Computed values

TiPtSeS2Te, sheet; GGA-PBEsol; enthalpy of mixing from the two-dimensional end members TiPtSe₃Te and TiPtS₃Te of the same structure type: -18.98 meV atom⁻¹